Calculated properties

orthorhombic intermetallic Ru3CuAl6 (space group No. 38), neutral vacancy on the Al sublattice (V_Al) (site 3 of 6), relative to the pure elements, supercell of 30 atoms | DFT-r2SCAN | defect formation enthalpy ΔHf: 2.38 eV
monoclinic platinum germanide (Pt5Ge2) (space group No. 15), (110)-oriented surface, 9.9 Å slab | DFT-HSE06 | work function: 5.31 eV
monoclinic Ga2NP (space group No. 8), Si incorporated on the Ga sublattice (Si_Ga) (site 1 of 6), 1 out of 12 | r²SCAN+SOC (remark: doubtful: it includes the strain energy of another functional's geometry) | substitution energy E_sub: 0.71 eV
YGa6AlN8 (space group P-42m), neutral Al-on-Ga antisite (site 2 of 3), 32-atom cell | r²SCAN0 | theoretical width of the largest electronic gap close to EF: 4.121 eV | theoretical HOMO-LUMO energy gap ΔEHL: 4.121 eV
hexagonal F6GeRb2 (space group No. 186), neutral vacancy on the F sublattice (V_F) (5-fold site), 36-atom supercell | LC-ωPBE (remark: doubtful) | theoretical width of the largest electronic gap close to EF: 7.681 eV
Pd6AgZn2 (space group Fmmm) | DFT-HSE06 | electronic density of states near the Fermi level (within about 0.2 eV): 0.266 states/eV per atom
tetragonal intermetallic HfTiMnRh(110) surface (space group No. 99), 4.4 Å slab | r²SCAN+SOC (remark: doubtful) | specific surface energy: 1.93 J/m2
trigonal Cl6LiRbTe (space group No. 149), neutral interstitial Kr (Kr_i), 27-atom supercell | DFT-r2SCAN | maximum host-atom displacement: 0.507 angstrom
tetragonal intermetallic MnFe4Ni5 (space group No. 83) | DFT-PBEsol | volume: 10.8 Å^3/atom
tetragonal intermetallic Ag3CuAl3(110) surface (space group No. 107), 8.4 Å slab | r²SCAN+rVV10 | specific surface energy: 1.20 J/m2
cubic intermetallic TiNbVSn (space group No. 216) | DFT-PBEsol | B0: 151 GPa
monoclinic yttrium scandium indium nitride (YSc3In2N6) (space group No. 6), Pb incorporated on the In sublattice (Pb_In) (site 2 of 2), 1 out of 4 | DFT-HSE06 (remark: doubtful: it includes the strain energy of another functional's geometry) | substitution energy E_sub: 3.17 eV
Ag2Cr2SiS6 (space group C2/m), (010) surface, 15.4 Å film | WC (remark: not the ground state) | maximum site-projected spin moment: 2.962 Bohr magnetons
intermetallic Ir2CoZn, (100)-oriented film, thickness ~9 Å, Mn replacing the outermost Co atoms | DFT-HSE06 | electronic density of states near the Fermi level (within about 0.2 eV): 0.435 states/eV per atom | degree of spin polarisation around EF: 9.37 % | maximum site-projected spin moment: 4.250 Bohr magnetons
tetragonal intermetallic AuCu3 (space group No. 139) | DFT-HSE06 (remark: doubtful: it includes the strain energy of another functional's geometry) | E_f: -0.06 eV per atom [experimental value: AuCu3 (phase not stated): formation enthalpy = -6.84 kcal/mol (298.15 K)]
Na6OTe2 (space group P-3m1), (10-10) surface, 5.9 Å film | DFT-r2SCAN | electron affinity: 3.44 eV